{"formula": "PaSe2Cl", "sg": "P21/m", "xc": "optB86b-vdW", "atomic volume [Å³/atom]": 26}
{"formula": "Mg10Si2Sb2Te3", "sg": "C2", "xc": "DFT-PBE", "atomic volume [Å³/atom]": 29}
{"formula": "LuMg2TaO6", "sg": "R3", "xc": "DFT-HSE06", "atomic volume [Å³/atom]": 11}
{"formula": "strontium manganate(VI)", "sg": "I4_1/amd", "xc": "DFT-r2SCAN", "atomic volume [Å³/atom]": 15}
{"formula": "YNaTe2", "sg": "R-3m", "xc": "DFT-PBE", "atomic volume [Å³/atom]": 32}
{"formula": "Mg8RbSe8Br", "sg": "Imm2", "xc": "r²SCANh", "atomic volume [Å³/atom]": 28}
{"formula": "Sr5FeCr2O8", "sg": "Pmmm", "xc": "r²SCAN+U", "atomic volume [Å³/atom]": 15}
{"formula": "potassium carbodiimide", "sg": "C2/m", "xc": "DFT-PBEsol", "atomic volume [Å³/atom]": 18}